DFT results

Calculations on a neutral Fe vacancy (V_Fe) in cubic CrFe4Rh intermetallic (space group F-43m, cubic) (24-atom host supercell, chemical potentials taken from the elemental phases) with PBEsol (remark: doubtful) yield a formation enthalpy of 1.57 eV.

With PBEsol, we obtain for a neutral Te vacancy (V_Te) (site 3 of 3) in rhombohedral Cd2Mg2SeTe3 (space group R3m, rhombohedral) (32-atom host supercell, chemical potentials taken from the elemental phases) a formation enthalpy of 2.66 eV.

Calculations on a neutral F interstitial in CuSiF6 (space group P-1) (32-atom cell, from the pure elements) with SOGGA (remark: doubtful: it includes the strain energy of another functional's geometry) yield a formation enthalpy of 1.46 eV.

With PBEsol, we obtain for a neutral Si vacancy (V_Si) in orthorhombic Ti2SiGe3 (space group C222, orthorhombic) (36-atom host supercell, chemical potentials taken from the elemental phases) a formation enthalpy of 2.34 eV.

With MACE-MPA-0 (machine-learned potential), we obtain for a neutral Mg-on-Ta antisite (site 2 of 2) in MgZrTa2O8 (space group P2) (24-atom cell, from the pure elements) a formation enthalpy of 8.79 eV.

With r2SCAN+rVV10, we obtain for a neutral F interstitial in SrRhO6I (space group P312) (27-atom cell, from the pure elements) (remark: doubtful: it includes the strain energy of another functional's geometry) a formation enthalpy of -0.55 eV.

Calculations on a neutral S vacancy (V_S) (site 4 of 5) in trigonal Mo2Ti2S5Te3 (space group P3m1, trigonal) (36-atom host supercell, chemical potentials taken from the elemental phases) with PET-OMat-S (machine-learned potential) (remark: doubtful: it includes the strain energy of another functional's geometry) yield a formation enthalpy of 3.16 eV.

Calculations on a neutral Sb vacancy (V_Sb) in monoclinic cesium rubidium silver antimonide CsRbAgSb (space group P21/m, monoclinic) (32-atom host supercell, chemical potentials taken from the elemental phases) with MACE-MPA-0 (machine-learned potential) yield a formation enthalpy of 2.42 eV.

Calculations on a neutral Se vacancy (next to 1 Ge, 2 In and 1 Sn) in SnGeIn4Se8 (space group R3m) (28-atom cell, from the pure elements) with PBEsol yield a formation enthalpy of 1.00 eV.

Calculations on a neutral O vacancy (V_O) (site 2 of 4) in orthorhombic BiCd2AsO6 (space group Cmc21, orthorhombic) (40-atom host supercell, chemical potentials taken from the elemental phases) with HSE06 (remark: doubtful: it includes the strain energy of another functional's geometry) yield a formation enthalpy of 2.27 eV.

With HSE06, we obtain for a neutral H interstitial in Sc3SiSe2 (space group C2/c) (36-atom cell, from the pure elements) (remark: doubtful: it includes the strain energy of another functional's geometry) a formation enthalpy of 0.50 eV.

With HSE06, we obtain for a neutral Ag vacancy (V_Ag) (site 1 of 2) in triclinic AgH2SO5 (space group P-1, triclinic) (36-atom host supercell, chemical potentials taken from the elemental phases) (remark: doubtful: it includes the strain energy of another functional's geometry) a formation enthalpy of 0.99 eV.